First-principles data

grain-boundary diffusion of Cl along the (10-11)[1-210] symmetric tilt boundary of hcp Ru was studied in DFT-PBEsol (remark: the same calculation in r2SCAN missed its lab check), where its energy barrier for migration along [1-210] of the pair formed by Cl on a Ru site and a Ru vacancy equals 2.51 eV, its energy barrier for migration along [10-1-2] of the pair formed by Cl on a Ru site and a Ru vacancy equals 3.20 eV, its Cl interstitial(cy) migration barrier along [1-210] equals 0.97 eV and its Cl interstitial(cy) migration barrier along [10-1-2] equals 2.98 eV.